Computed values

CsRbAg2F6 in P4/mmm, P4/mmm ordered phase, 33% dissimilar pairs by DFT-LDA (remark: doubtful) → energy relative to the I422 ordering -2.250 meV/atom